Calculated properties

Calculations on RuW$_{2}$B$_{2}$ (space group Pnnm, No. 58) with DFT (r2SCAN) yield an ε′(633 nm) of 0.24 and an absorptive part ε$_{2}$ of the complex permittivity for 633 nm light of 32.